[r2SCAN0] iodine chloride (ICl) [P2₁/c]: calculated bandgap energy = 3.83 eV